Calculated properties

SevenNet-l3i5 (machine-learned potential) predicts that Cu1 Mg1 Rh1 Sn1 (110) (#216) (thickness t = 4.4 Å) has a surface energy γ of 0.73 J/m^2.

r²SCAN gives tetragonal Cs2AgF4 (001) (thickness t = 14.4 Å) a surface energy γ of 0.14 J/m^2.